film of ScNiSi on O-terminated diamond(110); r2SCAN with HSE06 band edges (remark: this method failed its lab check); Φ_Bn: 4.16 eV; Φ_Bp: 1.14 eV
film of TiPt₃ on GaN(101̄0); r2SCAN with HSE06 band edges (remark: this method failed its lab check); Φ_Bn: 1.12 eV; Φ_Bp: 2.03 eV
a-Al₂O₃ on a Si substrate; r2SCAN with hybrid band edges, after melting in r2SCAN (remark: this method failed its lab check); electron barrier height: 1.792 eV; vs lab value: the interface of Si with Al2O3: conduction band offset 2.11 eV (Al2O3's edge is the higher, film, on Si(100), from measured 3.23 eV barrier less Si gap 1.12 eV, internal photoemission)
film of NbGe₂ on H-terminated diamond(110); r2SCAN with HSE06 band edges (remark: this method failed its lab check); Φ_Bn: 4.85 eV; Φ_Bp: 0.44 eV
TaN on diamond(001); r2SCAN with HSE06 band edges (remark: this method failed its lab check); Φ_Bn: 4.23 eV; Φ_Bp: 1.06 eV
SrF₂(110) (fluorite type)–Ir(001) interface; r2SCAN+rVV10 with HSE06 band edges; Φ_Bn: 4.85 eV
film of La on BP(001); r2SCAN with HSE06 band edges (remark: this method failed a lab check: a barrier's change between two contacts on one III–V crystal; this method failed a lab check: a barrier's change between two nitrides or other such compounds on Si or Ge); Φ_Bn: 0.83 eV; Φ_Bp: 1.12 eV
contact of (111)-oriented TiN to the (0001) face of 4H-SiC; hybrid DFT (HSE06) (remark: the cell has a built-in field; an idealized interface; the same calculation in r2SCAN failed its lab check on Si and Ge); electron Schottky barrier height: 1.76 eV; Φ_Bp: 1.37 eV
ML arsenene in contact with W(100); r2SCAN+rVV10 with HSE06 band edges (remark: the sheet didn't stay whole; this method failed a lab check: a barrier's change between two contacts, against spectra); Φ_Bn: 1.013 eV; Φ_Bp: 1.092 eV
interfacial indium impurity on silicon lattice sites, TiSi(001) on Si(111), impurity sheet density 1.95×10¹⁴ cm⁻²; hybrid DFT (HSE06) (remark: a nearly equal site gives another shift; an idealized interface; the same calculation in r2SCAN failed its lab check); electron Schottky barrier height: 0.72 eV; Φ_Bp: 0.43 eV
P4/mmm MnPt(110) on Fd-3m La2Zr2O7(110); r2SCAN+rVV10 with HSE06 band edges (remark: this method failed a lab check: a barrier's change between two metals on one substrate); Φ_Bn: 1.96 eV; Φ_Bp: 3.59 eV
Im-3m Nb(110) on Fm-3m MnO(100); r2SCAN+rVV10 with HSE06 band edges (remark: this method failed a lab check: a barrier's change between two metals on one substrate); Φ_Bn: 0.44 eV; Φ_Bp: 2.57 eV
film of HfMo₂ on ZnO(0001̄); r2SCAN with HSE06 band edges (remark: this method failed its lab check); Φ_Bn: 0.03 eV; Φ_Bp: 2.47 eV
ErAs on AlN(10-10); r2SCAN with HSE06 band edges (remark: this method failed its lab check; 4f levels left out); Φ_Bn: 2.65 eV; Φ_Bp: 2.96 eV
film of PtSi on CdSe(0001̄); r2SCAN with HSE06 band edges (remark: this method failed a lab check: a barrier's change between two contacts on one III–V crystal; this method failed a lab check: a barrier's change between two nitrides or other such compounds on Si or Ge); Φ_Bn: -0.23 eV; Φ_Bp: 1.64 eV
film of Ta₂B on AlAs(001); r2SCAN with HSE06 band edges (remark: this method failed its lab check); Φ_Bn: 0.73 eV; Φ_Bp: 1.27 eV
P3̄m1 TiSe₂(0001) contact on Pn3̄m Cu₂O(111); r2SCAN+rVV10 with HSE06 band edges (remark: this method failed a lab check: a barrier's change between two metals on one substrate); Φ_Bn: 1.14 eV; Φ_Bp: 0.81 eV
I4/mmm MoSi₂(001) contact on Pnma SrCO₃(101); r2SCAN+rVV10 with HSE06 band edges (remark: this method failed a lab check: a barrier's change between two metals on one substrate); Φ_Bn: 2.70 eV; Φ_Bp: 3.70 eV
P6₃/mmc Pt₂Si₃(101̄0) contact on Pca2₁ CoAsS(010); r2SCAN+rVV10 with HSE06 band edges (remark: this method failed a lab check: a barrier's change between two metals on one substrate); Φ_Bn: 0.63 eV; Φ_Bp: 1.16 eV
I4/mcm Zr2Ni(101) on R3c LiNbO3(11-20); r2SCAN+rVV10 with HSE06 band edges (remark: this method failed a lab check: a barrier's change between two metals on one substrate); Φ_Bn: 0.64 eV; Φ_Bp: 4.40 eV
F as an interstitial at the interface of TiC(111) on 4H-SiC(000-1), 3.05×10¹⁴ per cm²; hybrid DFT (HSE06) (remark: the cell has a built-in field; a lone dopant may differ; an idealized interface; the same calculation in r2SCAN failed its lab check on Si and Ge); electron Schottky barrier height: 1.17 eV; Φ_Bp: 1.97 eV
film of PdSi on Si(111), with segregated In; r2SCAN with HSE06 band edges (remark: this method failed its lab check); Φ_Bn: 0.71 eV; Φ_Bp: 0.41 eV
film of GdSi on Si(100), with segregated P; r2SCAN with HSE06 band edges (remark: this method failed its lab check; 4f levels left out); Φ_Bn: 0.38 eV; Φ_Bp: 0.74 eV
film of HfSi₂ on β-Ga₂O₃(100); r2SCAN with HSE06 band edges (remark: this method failed its lab check); Φ_Bn: -0.02 eV; Φ_Bp: 4.20 eV